formula, theory, remark, result
hexagonal AuSn(10-10) on rhombohedral LaCuO2(11-20), r²SCAN+rVV10, this method failed a lab check: work of separation, W_sep 0.824 J/m^2
"P63/mmc Ho(10-11) on Fd-3m MgCu2(110), fit 4", r²SCAN+rVV10, -, W_sep 3.01 J/m^2; shortest interatomic distance across the interface 2.56 Å; work function difference (Ho minus MgCu2) -0.803 eV
rhombohedral boron subphosphide (01-12) on cubic silicon(110), r²SCAN+rVV10, -, W_sep 3.25 J/m^2; shortest interatomic distance across the interface 2.00 Å; interfacial dipole -0.465 eV
F-43m NdPdBi(100) on Fm-3m PbSe(100), r²SCAN+rVV10, -, W_sep 0.851 J/m^2; shortest interatomic distance across the interface 2.58 Å; interfacial dipole 0.203 eV